| Formula | Symmetry | Functional | Remark | Energy of mixing from In2Ga3AlAs6 and In2B3AlAs6 in the Cm structure [meV/atom] |
|---|---|---|---|---|
| AlAs6B2GaIn2 | Cm | r2SCAN | doubtful: it includes the strain energy of another functional's geometry | -9.659 |